Computed values

Within HSE, Hf1 In1 Rh1 Ru1 in P4₂/mmc is found to have a calculated VBM–CBM gap of 0.00 eV.